Computed values

## Mg5STe3Se [Cm]
SCAN results
remark: doubtful: it includes the strain energy of another functional's geometry
mixing energy relative to Mg5SSe4 and Mg5STe4 in the Imm2 structure: 7.022 meV per atom